a parallel bilayer of InSe with its upper layer shifted 1/6 of the cell's long diagonal from AbbA AbbA stacking, under a vertical pressure of 2 GPa, sites lettered from the bottom, anions in capitals, AbbA BccB is at 1/3
functional: r2SCAN+rVV10
remark: not checked against measurements
energy (enthalpy) relative to AbbA BccB stacking: 123.77 meV per unit cell
interlayer distance between facing atomic planes: 3.188 angstrom
electrostatic potential jump from the vacuum below to the vacuum above: 1.4 mV